Computed values

Q: What does r²SCAN+rVV10 give for trigonal SrCd2As2 in P-3m1, no. 164 (elements: metals)?
A: The formation energy E_f of the most favorable swap defect between two different elements is 2.55 eV.

Q: What does r²SCAN+rVV10 give for trigonal Pr3RhTe4 in P3_2, no. 145 (remark: another defect is cheaper)?
A: The formation energy E_f of the most favorable swap defect between two different elements is 5.24 eV.

Q: What does r²SCAN give for hexagonal ErCd2 in P6/mmm, no. 191?
A: The formation energy E_f of the most favorable swap defect between two different elements is 1.50 eV.

Task: estimate the r²SCAN+rVV10 result for orthorhombic YAsS in Cmce, no. 64 (elements: metals).
Answer: formation energy E_f of the most favorable swap defect between two different elements 5.07 eV

Task: estimate the r²SCAN result for rhombohedral Ga2Hf5N3 in R-3m, no. 166.
Answer: formation energy E_f of the most favorable swap defect between two different elements 3.76 eV

Q: What does r²SCAN give for cubic Os2MnSi in Fm-3m, no. 225 (elements: metals)?
A: The formation energy E_f of the most favorable swap defect between two different elements is 0.50 eV.

Q: What does HSE give for triclinic TiTa2O7 in P-1, no. 2 (elements: metals)?
A: The formation energy E_f of the most favorable swap defect between two different elements is -0.02 eV.

Task: estimate the r²SCAN+rVV10 result for hexagonal CsNbSe2 in P6_3/mmc, no. 194 (elements: metals).
Answer: formation energy E_f of the most favorable swap defect between two different elements 4.74 eV

Q: What does r²SCAN give for ThCr2Si2-type SrCo2Si2 (elements: metals)?
A: The formation energy E_f of the most favorable swap defect between two different elements is 2.92 eV.

Q: What does r²SCAN give for IrSn2 in Fm-3m (elements: metals)?
A: The formation energy E_f of the most favorable swap defect between two different elements is 2.79 eV.

Q: What does HSE give for orthorhombic CsNd2CuSe3S in Cmcm, no. 63 (elements: metals) (remark: another defect is cheaper)?
A: The formation energy E_f of the most favorable swap defect between two different elements is 2.34 eV.

Q: What does r²SCAN+rVV10 give for OsSbS in P21/c (elements: metals)?
A: The formation energy E_f of the most favorable swap defect between two different elements is 6.09 eV.

Task: estimate the r²SCAN result for tetragonal KBaZrTaO6 in P4/nmm, no. 129 (elements: metals).
Answer: formation energy E_f of the most favorable swap defect between two different elements 0.15 eV

Task: estimate the r²SCAN result for rhombohedral Tl2CdO2 in R-3m, no. 166 (elements: metals).
Answer: formation energy E_f of the most favorable swap defect between two different elements 1.79 eV

Q: What does r²SCAN+rVV10 give for monoclinic BaRh2Sb2 in C2/c, no. 15 (elements: metals) (remark: another defect is cheaper)?
A: The formation energy E_f of the most favorable swap defect between two different elements is 3.73 eV.

Task: estimate the HSE result for cubic Mg6GeO8 in Fm-3m, no. 225 (elements: metals).
Answer: formation energy E_f of the most favorable swap defect between two different elements 2.34 eV

Task: estimate the r²SCAN result for tetragonal YRuSi in P4/nmm, no. 129 (elements: metals) (remark: another defect is cheaper).
Answer: formation energy E_f of the most favorable swap defect between two different elements 3.66 eV

Task: estimate the r²SCAN+rVV10 result for orthorhombic Cs2AgVSe4 in Fddd, no. 70 (elements: metals) (remark: another defect is cheaper).
Answer: formation energy E_f of the most favorable swap defect between two different elements 1.79 eV

Q: What does r²SCAN give for cubic Ca2AuSb in Fm-3m, no. 225 (elements: metals)?
A: The formation energy E_f of the most favorable swap defect between two different elements is 1.16 eV.

Task: estimate the HSE result for tetragonal BaAg2GeS4 in I-42m, no. 121 (elements: metals).
Answer: formation energy E_f of the most favorable swap defect between two different elements 1.47 eV

Task: estimate the r²SCAN result for WCo6Pt in Amm2 (elements: metals).
Answer: formation energy E_f of the most favorable swap defect between two different elements -0.80 eV

Q: What does r²SCAN give for orthorhombic CaFe2Pt in Cmcm, no. 63 (elements: metals)?
A: The formation energy E_f of the most favorable swap defect between two different elements is 1.16 eV.

Task: estimate the r²SCAN result for hexagonal Mn4GaAlC2 in P-6m2, no. 187.
Answer: formation energy E_f of the most favorable swap defect between two different elements 0.01 eV

Q: What does r²SCAN+rVV10 give for CuNb4Se8 in C2/m?
A: The formation energy E_f of the most favorable swap defect between two different elements is 2.11 eV.

Q: What does GGA-PBEsol give for Nb5Ge3 in I4/mcm (elements: metals)?
A: The formation energy E_f of the most favorable swap defect between two different elements is 3.37 eV.